Simulation summary

r2SCAN gives orthorhombic NbCoAs2 (space group Pnma, orthorhombic) a size of the Co NMR quadrupolar coupling CQ of 12.3 MHz and a highest NQR transition frequency for Co of 2.58 MHz.
r2SCAN gives berthierite (FeSb2S4) (space group Pnma, orthorhombic) a maximum local spin magnetic moment μ_spin within a sphere of 3.37 μ_B and an energy difference E_non-AM − EAM between the most stable non-altermagnetic and altermagnetic orders of -23 meV per magnetic atom.
r²SCAN+rVV10 predicts that monoclinic K3GdAs2S8 (space group C2/c, monoclinic) has a conduction-band density-of-states effective mass of 0.98 m0, an effective conduction band density of states (300 K) of 2.4e+19 cm^-3, a CB1–CB2 separation within the CBM spin channel of 0.29 eV, an opposite-spin CB edge relative to the overall CB minimum of 0.00 eV, a mh* of 1.4 m0 and a hole DOS mass mdh of 1.3 m0.
HSE06 gives monoclinic Yb3Cu3(TeO3)4Cl6 (space group P2/c, monoclinic) a calculated smallest direct gap of 1.85 eV.